optB88-vdW run on TiSc₂SiO₇ [Cm, No. 8], [100] axis strained uniaxially by +1% (remark: doubtful) finished: average electron effective mass = 3.01 mₑ
PBEsol run on Sn₂PbBaO₆ [Amm2, No. 38] finished: average electron effective mass = 0.23 mₑ
PBEsol run on TiSi₃O₈ [P3m1, No. 156], constrained to the GeSi₃O₈ lattice (remark: doubtful) finished: average electron effective mass = 4.18 mₑ
PBE run on β-NaS, (112̄0)-plane biaxial strain: -1.5% finished: average electron effective mass = 0.54 mₑ
mBJ run on LiSnNO [Pca21] finished: average electron effective mass = 0.42 mₑ
rev-vdW-DF2 run on GaS, isolated sheet, constrained to the GaSe lattice finished: average electron effective mass = 0.18 mₑ
r2SCAN run on GaInO₃ [P6₃/mmc, No. 194], +1.6% (0001) biaxial strain, out-of-plane dimension fixed finished: average electron effective mass = 0.21 mₑ
PBEsol run on B-Nb2O5 [C2/c], +1.6% uniaxial strain along [010], other dimensions held finished: average electron effective mass = 1.18 mₑ [expt.: Nb2O5 (α): electron mass 4 m_e (oxygen-deficient, n-type, Seebeck effect)]
PBE run on AgLa₃SiS₇ [P6₃, No. 173], -1.5% (0001) biaxial strain, out-of-plane dimension fixed (remark: doubtful) finished: average electron effective mass = 0.99 mₑ
PBEsol run on Nb₂InScO₈ [P2, No. 3], shear strain of +4.5% between the [001] and [010] directions finished: average electron effective mass = 1.83 mₑ
PBE run on Al₅Ga₂BN₈ [P3m1, No. 156], constrained to the In₂Al₅BN₈ lattice finished: average electron effective mass = 0.26 mₑ
WC run on Ni₃CdCs₄F₁₂ [R3̄m, No. 166], (0001)-plane biaxial strain: +3.6% finished: average electron effective mass = 6.17 mₑ
PBE run on V₂O₅, isolated sheet, +2.4% uniaxial strain along the shortest lattice vector, other dimensions fixed (remark: doubtful) finished: average electron effective mass = 2.25 mₑ
PBEsol run on ordered Mg₀.₅Cd₀.₅Te [P3m1, No. 156], (0001)-plane biaxial strain: +0.75% finished: average electron effective mass = 0.11 mₑ
r2SCAN run on Ti₃N₂O₃ [Cm, No. 8] finished: average electron effective mass = 0.95 mₑ
PBEsol run on Zn2Cd2Se3Te [Pmm2] finished: average electron effective mass = 0.05 mₑ